{"compound": "α-SnWO4(010)/orthorhombic LaGaO3(110)", "method": "r2SCAN+rVV10 with HSE06 band edges", "valence offset (film less substrate) [eV]": 1.78, "conduction offset (film less substrate) [eV]": -1.95}